Zn$_{2}$P$_{2}$S$_{7}$ (#5) was studied in DFT-r2SCAN, where its largest Pockels coefficient equals 4.93 pm/V, its largest n3r equals 58.4 pm/V and its largest n3r over the permittivity along the field equals 7.67 pm/V. Within r2SCAN and r2SCAN+rVV10, Mg$_{2}$HgZn$_{2}$Se$_{5}$ (#119) is found to have a largest Pockels coefficient of 6.42 pm/V, a largest n3r of 94.0 pm/V and a largest n3r over the permittivity along the field of 8.48 pm/V. YAlTe3 (Ama2) was studied in r2SCAN and r2SCAN+rVV10, where its largest Pockels coefficient equals 3.40 pm/V, its largest n3r equals 67.5 pm/V and its largest n3r over the permittivity along the field equals 5.64 pm/V. Within r2SCAN and r2SCAN+rVV10, ordered MgTe$_{0.25}$Se$_{0.75}$ (#160) is found to have a largest Pockels coefficient of 0.48 pm/V, a largest n3r of 4.58 pm/V and a largest n3r over the permittivity along the field of 0.67 pm/V. In$_{2}$Se$_{2}$S (#109) was studied in r2SCAN and r2SCAN+rVV10, where its largest Pockels coefficient equals 2.53 pm/V, its largest n3r equals 26.5 pm/V and its largest n3r over the permittivity along the field equals 3.74 pm/V. Within DFT-r2SCAN, Pr$_{3}$Si$_{2}$O$_{7}$Cl$_{3}$ (#4) is found to have a largest Pockels coefficient of 1.56 pm/V, a largest n3r of 10.4 pm/V and a largest n3r over the permittivity along the field of 0.89 pm/V. Within r2SCAN and r2SCAN+rVV10, InAlP$_{2}$Se$_{8}$ (#16) is found to have a largest Pockels coefficient of 3.91 pm/V, a largest n3r of 44.0 pm/V and a largest n3r over the permittivity along the field of 6.21 pm/V. Zn$_{2}$SnS$_{4}$ (#121) was studied in DFT-r2SCAN, where its largest Pockels coefficient equals 4.00 pm/V, its largest n3r equals 53.7 pm/V and its largest n3r over the permittivity along the field equals 6.21 pm/V. Within r2SCAN and r2SCAN+rVV10, KLaSiSe4 (P21) is found to have a largest Pockels coefficient of 2.07 pm/V, a largest n3r of 22.7 pm/V and a largest n3r over the permittivity along the field of 1.69 pm/V. Within r2SCAN and r2SCAN+rVV10, GeAs$_{4}$Se$_{8}$ (#216) is found to have a largest Pockels coefficient of 2.76 pm/V, a largest n3r of 142 pm/V, a largest n3r over the permittivity along the field of 4.81 pm/V and a refractive index of 3.718. Within r2SCAN and r2SCAN+rVV10, BaGa2Se4 (I422) is found to have a largest Pockels coefficient of 0.27 pm/V, a largest n3r of 3.68 pm/V and a largest n3r over the permittivity along the field of 0.44 pm/V. CHKN$_{2}$ (#19) was studied in r2SCAN and r2SCAN+rVV10, where its largest Pockels coefficient equals 0.34 pm/V, its largest n3r equals 1.39 pm/V and its largest n3r over the permittivity along the field equals 0.25 pm/V.